First-principles data

formula & symmetry & case & functional & remark & result \\
\hline
orthorhombic ordered In$_{0.25}$Ga$_{0.25}$Al$_{0.5}$Sb & Amm2, no. 38 & - & DFT (LDA) & - & calculated widest band gap in the vicinity of the Fermi level 0.344 eV; calculated HOMO-LUMO energy gap ΔE$_{HL}$ 0.344 eV \\
tetragonal ordered In$_{0.25}$Al$_{0.75}$P & P$\bar{4}$m2, no. 115 & neutral In on the Al site (site 1 of 4), 32-atom cell & hybrid DFT (HSE06) & - & average outward displacement of the defect's nearest neighbors 0.137 Å; maximum host-atom displacement 0.140 Å \\
tetragonal Pt$_{2}$Pd$_{12}$CdAg & I4/mmm, no. 139 & - & MACE-MPA-0 (machine-learned potential) & - & atomic volume 15.9 Å³ per atom \\
orthorhombic Ba$_{2}$Cu$_{3}$O$_{4}$Br$_{2}$ & Fmmm, no. 69 & - & vdW-DF-C09 & - & DOS within ~0.4 eV of E$_{F}$ 0.289 states/eV per atom; highest spin magnetic moment among all atomic sites 0.001 μB \\
monoclinic Nb$_{10}$C$_{7}$ & C2/m, no. 12 & - & hybrid DFT (HSE06) & - & calculated band gap 0.00 eV \\
monoclinic Ta$_{3}$TiC$_{3}$Si & Cm, no. 8 & - & MN15-L & - & DOS within ~0.4 eV of E$_{F}$ 0.303 states/eV per atom \\
orthorhombic ordered In$_{0.8}$Al$_{0.2}$P$_{0.6}$Sb$_{0.4}$ & Imm2, no. 44 & - & DFT (r2SCAN) & - & atomic volume 28.1 Å³ per atom \\
triclinic H$_{4}$MnPO$_{5}$F & P$\bar{1}$, no. 2 & neutral H monovacancy (site 2 of 4), 24-atom cell & LDA+U & - & total spin magnetic moment of the cell 9 μB; highest spin magnetic moment among all atomic sites 4.654 μB \\
cubic KTaO$_{3}$ & - & Ta-site W, 1 in 8 & DFT (r2SCAN) & - & a-axis length 3.982 Å; average bond length at the dopant site (6 nearest neighbors) 1.946 Å; relative change in volume per atom -0.597 % \\
orthorhombic Ag$_{2}$O$_{3}$ & Fdd2, no. 43 & - & MGGAC & - & calculated widest band gap in the vicinity of the Fermi level 0.925 eV; calculated HOMO-LUMO energy gap ΔE$_{HL}$ 0.925 eV \\
Cu2InAlSSe3 & P1 & Cl substituting for S, 1 in 4 & hybrid DFT (HSE06) & - & calculated widest band gap in the vicinity of the Fermi level 1.107 eV; calculated HOMO-LUMO energy gap ΔE$_{HL}$ 0.000 eV \\
rhombohedral ordered Cd$_{0.6}$Hg$_{0.4}$Se$_{0.2}$Te$_{0.8}$ & R3m, no. 160 & Te-site Cl (next to 1 Cd and 3 Hg), 1 in 16 & SevenNet-0 (machine-learned potential) & - & ΔE$_{sub}$ -0.91 eV \\
CsInBr3 & P-1 & (001) surface, 8.7 Å film & sX-LDA & - & calculated band gap 3.40 eV \\
(100)-oriented tetragonal Ag$_{2}$AuVS$_{4}$ surface & I$\bar{4}$2m, no. 121 & 5.5 Å film & DFT (PBEsol) & - & electron affinity 4.97 eV \\
tetragonal Ba$_{2}$Pd$_{3}$AuSn$_{4}$ & P$\bar{4}$m2, no. 115 & neutral Sn monovacancy (site 1 of 3), 30-atom cell, from the pure elements & hybrid DFT (HSE06) & doubtful: it includes the strain energy of another functional's geometry & formation enthalpy 1.79 eV \\
monoclinic LaPd$_{6}$Te$_{2}$ & Cm, no. 8 & neutral Pd monovacancy (next to 4 La and 8 Pd), 36-atom cell & HISS & - & DOS within ~0.4 eV of E$_{F}$ 0.377 states/eV per atom \\